DFT results

RbNdP4O12 in C2/c; DFT-r2SCAN; mean on-site interatomic force constant (IFC) for Rb 32 N/m; mean on-site interatomic force constant (IFC) for Nd 219 N/m; mean on-site interatomic force constant (IFC) for P 1034 N/m; mean on-site interatomic force constant (IFC) for O 386 N/m
K2Zn3(SeO3)4 in C2/c; DFT-r2SCAN; mean on-site interatomic force constant (IFC) for K 38 N/m; mean on-site interatomic force constant (IFC) for Zn 166 N/m; mean on-site interatomic force constant (IFC) for Se 560 N/m; mean on-site interatomic force constant (IFC) for O 228 N/m
Ca2GaTaO6 in P21/c; DFT-r2SCAN; mean on-site interatomic force constant (IFC) for Ca 124 N/m; mean on-site interatomic force constant (IFC) for Ga 256 N/m; mean on-site interatomic force constant (IFC) for Ta 531 N/m; mean on-site interatomic force constant (IFC) for O 208 N/m
BeZnSi2As4 in I-4; DFT-r2SCAN; mean on-site interatomic force constant (IFC) for Be 116 N/m; mean on-site interatomic force constant (IFC) for Zn 123 N/m; mean on-site interatomic force constant (IFC) for Si 217 N/m; mean on-site interatomic force constant (IFC) for As 190 N/m
Ba3P14 in P21/c; DFT-r2SCAN; mean on-site interatomic force constant (IFC) for Ba 50 N/m; mean on-site interatomic force constant (IFC) for P 173 N/m
Zr2RuPtBi2 in I-42d; DFT-r2SCAN; mean on-site interatomic force constant (IFC) for Zr 162 N/m; mean on-site interatomic force constant (IFC) for Ru 190 N/m; mean on-site interatomic force constant (IFC) for Pt 162 N/m; mean on-site interatomic force constant (IFC) for Bi 172 N/m
SrBi2Se4 in R-3m; r²SCAN+rVV10; mean on-site interatomic force constant (IFC) for Sr 85 N/m; mean on-site interatomic force constant (IFC) for Bi 85 N/m; mean on-site interatomic force constant (IFC) for Se 74 N/m
SnSeS in C2/m; r²SCAN+rVV10; mean on-site interatomic force constant (IFC) for Sn 166 N/m; mean on-site interatomic force constant (IFC) for Se 111 N/m; mean on-site interatomic force constant (IFC) for S 116 N/m
C2H7GdO8S in P-1; r²SCAN+rVV10; mean on-site interatomic force constant (IFC) for Gd 220 N/m; mean on-site interatomic force constant (IFC) for H 247 N/m; mean on-site interatomic force constant (IFC) for C 871 N/m; mean on-site interatomic force constant (IFC) for O 427 N/m; mean on-site interatomic force constant (IFC) for S 1231 N/m
Am4OBr6 in P63mc; r²SCAN+rVV10; mean on-site interatomic force constant (IFC) for Am 81 N/m; mean on-site interatomic force constant (IFC) for O 110 N/m; mean on-site interatomic force constant (IFC) for Br 53 N/m
Mg2Mn2Ta2O9 in P-3c1; r²SCAN+U; mean on-site interatomic force constant (IFC) for Mg 154 N/m; mean on-site interatomic force constant (IFC) for Mn 134 N/m; mean on-site interatomic force constant (IFC) for Ta 577 N/m; mean on-site interatomic force constant (IFC) for O 218 N/m
BaLaBiNiO6 in P1; r²SCAN+U; mean on-site interatomic force constant (IFC) for Ba 125 N/m; mean on-site interatomic force constant (IFC) for La 152 N/m; mean on-site interatomic force constant (IFC) for Bi 474 N/m; mean on-site interatomic force constant (IFC) for Ni 158 N/m; mean on-site interatomic force constant (IFC) for O 141 N/m
La3YSc4O12 in Pm; DFT-r2SCAN; mean on-site interatomic force constant (IFC) for La 193 N/m; mean on-site interatomic force constant (IFC) for Y 184 N/m; mean on-site interatomic force constant (IFC) for Sc 268 N/m; mean on-site interatomic force constant (IFC) for O 158 N/m
VF5 in Pnma; r²SCAN+rVV10; mean on-site interatomic force constant (IFC) for V 721 N/m; mean on-site interatomic force constant (IFC) for F 186 N/m
BaLaON in Pca21; DFT-r2SCAN; mean on-site interatomic force constant (IFC) for Ba 98 N/m; mean on-site interatomic force constant (IFC) for La 180 N/m; mean on-site interatomic force constant (IFC) for O 73 N/m; mean on-site interatomic force constant (IFC) for N 108 N/m
Cs3GeF7 in P4/mbm; DFT-r2SCAN; mean on-site interatomic force constant (IFC) for Cs 34 N/m; mean on-site interatomic force constant (IFC) for Ge 607 N/m; mean on-site interatomic force constant (IFC) for F 125 N/m
KLaGeS4 in P21; r²SCAN+rVV10; mean on-site interatomic force constant (IFC) for K 24 N/m; mean on-site interatomic force constant (IFC) for La 119 N/m; mean on-site interatomic force constant (IFC) for Ge 281 N/m; mean on-site interatomic force constant (IFC) for S 121 N/m
Cr2TiTe4 in C2/m; r²SCAN+rVV10; mean on-site interatomic force constant (IFC) for Cr 115 N/m; mean on-site interatomic force constant (IFC) for Ti 100 N/m; mean on-site interatomic force constant (IFC) for Te 106 N/m
SrZrWO6 in P-31c; DFT-r2SCAN; mean on-site interatomic force constant (IFC) for Sr 90 N/m; mean on-site interatomic force constant (IFC) for Zr 363 N/m; mean on-site interatomic force constant (IFC) for W 616 N/m; mean on-site interatomic force constant (IFC) for O 223 N/m
Ba2Cu2CoO2S2 in I4/mmm; DFT-r2SCAN; mean on-site interatomic force constant (IFC) for Ba 102 N/m; mean on-site interatomic force constant (IFC) for Cu 35 N/m; mean on-site interatomic force constant (IFC) for Co 159 N/m; mean on-site interatomic force constant (IFC) for O 114 N/m; mean on-site interatomic force constant (IFC) for S 96 N/m
defect-spinel Al2S3; DFT-r2SCAN; mean on-site interatomic force constant (IFC) for Al 158 N/m; mean on-site interatomic force constant (IFC) for S 157 N/m
Er3Au3Sb4 in I-43d; DFT-r2SCAN; mean on-site interatomic force constant (IFC) for Er 79 N/m; mean on-site interatomic force constant (IFC) for Au 116 N/m; mean on-site interatomic force constant (IFC) for Sb 118 N/m
SrCa3F8 in Pm-3m; DFT-r2SCAN; mean on-site interatomic force constant (IFC) for Sr 168 N/m; mean on-site interatomic force constant (IFC) for Ca 129 N/m; mean on-site interatomic force constant (IFC) for F 86 N/m
CaZnNiF6 in P42nm; r²SCAN+U; mean on-site interatomic force constant (IFC) for Ca 173 N/m; mean on-site interatomic force constant (IFC) for Zn 165 N/m; mean on-site interatomic force constant (IFC) for Ni 219 N/m; mean on-site interatomic force constant (IFC) for F 107 N/m
Ba3MnSn2O9 in P-3m1; r²SCAN+U; mean on-site interatomic force constant (IFC) for Ba 130 N/m; mean on-site interatomic force constant (IFC) for Mn 315 N/m; mean on-site interatomic force constant (IFC) for Sn 388 N/m; mean on-site interatomic force constant (IFC) for O 158 N/m
YCu3(OH)6Cl3 in P-3m1; DFT-r2SCAN; mean on-site interatomic force constant (IFC) for Y 174 N/m; mean on-site interatomic force constant (IFC) for Cu 212 N/m; mean on-site interatomic force constant (IFC) for O 398 N/m; mean on-site interatomic force constant (IFC) for H 261 N/m; mean on-site interatomic force constant (IFC) for Cl 43 N/m
Ag2In2GeS6 in Cc; DFT-r2SCAN; mean on-site interatomic force constant (IFC) for Ag 34 N/m; mean on-site interatomic force constant (IFC) for In 148 N/m; mean on-site interatomic force constant (IFC) for Ge 286 N/m; mean on-site interatomic force constant (IFC) for S 134 N/m
Zr11Os4 in Fm-3m; DFT-r2SCAN; mean on-site interatomic force constant (IFC) for Zr 135 N/m; mean on-site interatomic force constant (IFC) for Os 155 N/m
Sr2TmTaO6 in P21/c; DFT-r2SCAN; mean on-site interatomic force constant (IFC) for Sr 107 N/m; mean on-site interatomic force constant (IFC) for Tm 278 N/m; mean on-site interatomic force constant (IFC) for Ta 482 N/m; mean on-site interatomic force constant (IFC) for O 183 N/m
NaC6O2Br4 in P21/c; r²SCAN+rVV10; mean on-site interatomic force constant (IFC) for Na 44 N/m; mean on-site interatomic force constant (IFC) for C 638 N/m; mean on-site interatomic force constant (IFC) for O 398 N/m; mean on-site interatomic force constant (IFC) for Br 142 N/m
Chevrel-phase Mo3Se4; DFT-r2SCAN; mean on-site interatomic force constant (IFC) for Mo 227 N/m; mean on-site interatomic force constant (IFC) for Se 131 N/m
Ca2PtGaO6 in P21/c; DFT-r2SCAN; mean on-site interatomic force constant (IFC) for Ca 125 N/m; mean on-site interatomic force constant (IFC) for Pt 693 N/m; mean on-site interatomic force constant (IFC) for Ga 209 N/m; mean on-site interatomic force constant (IFC) for O 191 N/m